Simulation summary

Task: estimate the r2SCAN+rVV10 with HSE06 band edges result for cubic LiZn(110)/cubic CuI(110) (remark: this method failed a lab check: a barrier's change between two metals on one substrate).
Answer: electron barrier height 1.36 eV and hole barrier height 1.20 eV

Q: What does r2SCAN with HSE06 band edges give for ZrCr₂/ZnO(101̄0) (remark: this method failed its lab check)?
A: The electron barrier height is -0.39 eV and the hole barrier height is 2.89 eV.

Task: estimate the r2SCAN+rVV10 with HSE06 band edges result for cubic LaPd₃(110)/rhombohedral MnTiO₃(101̄4) (remark: this method failed a lab check: a barrier's change between two metals on one substrate).
Answer: electron barrier height 0.88 eV and hole barrier height 2.48 eV

Measurements on Mg on AlN find a Schottky barrier for electrons of 1.64 eV (film, counter-electrode).
Q: What does r2SCAN+rVV10 with HSE06 band edges give for Mg(0001) on AlN(11−20) (wurtzite structure)?
A: The electron barrier height is 2.50 eV.

Q: What does r2SCAN+rVV10 with HSE06 band edges give for the WSi₂(110)/single-layer PtTe₂ junction (remark: this method failed a lab check: a barrier's change between two contacts, against spectra)?
A: The electron barrier height is 0.81 eV and the hole barrier height is -0.159 eV.

Task: estimate the r2SCAN+rVV10 with HSE06 band edges result for cubic VH₂(111)/hexagonal MnTe(101̄0) (remark: this method failed a lab check: a barrier's change between two metals on one substrate).
Answer: electron barrier height 0.51 eV and hole barrier height 0.55 eV

Q: What does r2SCAN+rVV10 with HSE06 band edges give for tetragonal NbPd₃(001)/tetragonal Cu₂ZnGeSe₄(001) (remark: this method failed a lab check: a barrier's change between two metals on one substrate)?
A: The electron barrier height is 0.37 eV and the hole barrier height is 0.42 eV.

Q: What does r2SCAN with HSE06 band edges give for Au₃Zn/ZnO(0001̄) (remark: this method failed its lab check)?
A: The electron barrier height is 1.45 eV and the hole barrier height is 1.05 eV.

Q: What does r2SCAN+rVV10 with HSE06 band edges give for orthorhombic RuB₂(001)/cubic CdSe(110) (remark: this method failed a lab check: a barrier's change between two metals on one substrate)?
A: The electron barrier height is 0.02 eV and the hole barrier height is 1.37 eV.

Q: What does r2SCAN with hybrid band edges give for a film of a-Ga₀.₉Zr₀.₁O₁.₅₅ on single-layer WS₂ (remark: a learned potential made the glass; this method failed its lab check)?
A: The conduction band offset (CBO, the insulator minus the semiconductor) is -0.029 eV and the valence band offset (VBO, barrier for holes from the semiconductor into the insulator) is 2.863 eV.

Q: What does r2SCAN+rVV10 with HSE06 band edges give for the Mg(0001)/LiF(110) interface?
A: The electron barrier height is 4.68 eV.

Q: What does r2SCAN with HSE06 band edges give for ScPd₃/InGaP₂(001) (remark: this method failed its lab check)?
A: The electron barrier height is 0.43 eV and the hole barrier height is 1.30 eV.